Computed values

| formula | symmetry | system | method | remark | result |
|---|---|---|---|---|---|
| magnesium aluminum silicide MgAlSi | Pnma, orthorhombic | - | DFT-r2SCAN | - | shear modulus 35 GPa; Young's modulus 91 GPa |
| intermetallic Li3LaPt2 | P6/mmm, hexagonal | (0001) surface | DFT-r2SCAN | - | surface energy 0.80 J/m2 |
| hexagonal niobium disilicide | - | (11-21) surface | the study of adsorption in BEEF-vdW (on RPBE's structures) | - | spread of the adsorption energy of CO over BEEF-vdW's ensemble 0.11 eV |
| HgZn11Mo12O48 | C2 | - | r2SCANh | - | calculated band gap 3.20 eV |
| Mo2C | P-31m | along: 0 0 1 | DFT-r2SCAN | - | ideal tensile strength 49.4 GPa; tensile strain at the peak stress 36 % |
| scandium hafnium nitride Sc3Hf2N4 | C2/m, monoclinic | - | DFT-r2SCAN | - | bulk modulus 190 GPa |
| MgSb2Te4 | R-3m, rhombohedral | (0001) surface | band alignment in G0W0 (on r2SCAN's bands) | - | ionisation energy by G0W0 at the most stable face 5.18 eV; electron affinity by G0W0 4.32 eV |
| rankinite (tricalcium disilicate) | - | - | DFT-r2SCAN | - | net magnetic moment 0.00 μB/atom |
| barium bromosilicate | C2/c, monoclinic | (110) surface | band alignment in G0W0 (on r2SCAN's bands) | - | ionisation energy by G0W0 at the most stable face 7.76 eV; electron affinity by G0W0 at the most stable face 0.75 eV |
| Y2InSn3 | Cmmm | - | r2SCAN+rVV10 | - | shear modulus 32 GPa; Young's modulus 82 GPa |
| hafnium manganese germanide Hf24MnGe15 | Imm2, orthorhombic | - | DFT-r2SCAN | - | volume 18.8 Å³/atom |
| Ti18Nb12B36N | Amm2 | no spin | DFT-r2SCAN | - | volume 10.3 Å³/atom |
| barium magnesium chloride Ba2MgCl6 | P2_1/c, monoclinic | - | r2SCAN+rVV10 | - | shear modulus 12 GPa; Young's modulus 33 GPa |
| iron zirconium oxide FeZr7O16 | P1, triclinic | - | DFT-r2SCAN | - | shear modulus 90 GPa; Young's modulus 232 GPa |
| ScPdZn | P-62m | (10-10) surface | DFT-r2SCAN | - | surface energy 1.45 J/m2 |
| copper cadmium gallium sulfide CuCdGaS3 | Cm, monoclinic | Mg_Ga center | the study of a defect (r2SCAN, along one configuration coordinate) | - | width of the defect's emission band at half its height, at 300 K 0.14 eV |
| yttrium silver selenide Y4AgSe3 | R-3m, rhombohedral | - | r2SCAN+rVV10 | - | shear modulus 40 GPa; Young's modulus 103 GPa |
| zirconium nitride Zr8N | P-3m1, trigonal | no spin | DFT-r2SCAN | - | formation energy -0.45 eV/atom |
| SiXe15N16H16O48F32 | Cm | - | r2SCAN+D4 | - | calculated band gap 2.18 eV |
| Rb2SiS3 | C2/m | (001) surface | r2SCAN+rVV10 | - | surface energy 0.29 J/m2 |
| Be15Ge16SbP32 | P-4, tetragonal | - | DFT-HSE06 | - | density 3.52 g/cm³; energy above competing phases 59 meV/atom |
| potassium aluminum telluride KAlTe2 | I4/mcm, tetragonal | (100) surface | DFT-r2SCAN | - | surface energy 0.20 J/m2 |
| zinc beryllium oxide Zn2BeO3 | Cc, monoclinic | - | DFT-r2SCAN | - | formation energy -2.04 eV/atom |
| Pr3P2Se | P-3m1, trigonal | - | DFT-r2SCAN | - | bulk modulus 78 GPa |
| SrIrIn2 | Cmcm | neutral In vacancy, In-rich | DFT-r2SCAN | - | formation energy 2.09 eV |
| titanium aluminum silicide Ti2AlSi3 | Amm2, orthorhombic | (001) surface | r2SCAN+rVV10 | - | surface energy 1.86 J/m2 |
| spinel ZnIn2O4 | Fd-3m | - | DFT-r2SCAN | - | shear modulus 64 GPa; Young's modulus 170 GPa |
| intermetallic V6CoNi | Pm-3, cubic | (211) surface, no spin | DFT-r2SCAN | - | surface energy 3.12 J/m2 |
| manganese iridium oxide MnIrO4 | Cmmm, orthorhombic | (100) surface | DFT-r2SCAN | - | work function 6.52 eV |
| Ga2GeTe | I-42d, tetragonal | - | DFT-HSE06 | - | volume 26.8 Å³/atom |
| Sc6Hf30N24H | P1, triclinic | no spin | DFT-r2SCAN | - | calculated band gap 0.00 eV |
| intermetallic SmTl3 | Pm-3m, cubic | (111) surface | DFT-r2SCAN | on (111), O next to Sm, H to Sm and Tl | barrier to splitting adsorbed H2O in r2SCAN 0.92 eV; barrier to splitting gaseous H2O in r2SCAN 0.13 eV; energy of H2O's fragments side by side in r2SCAN -0.75 eV; transition-state energy for splitting H2O in r2SCAN 0.128 eV |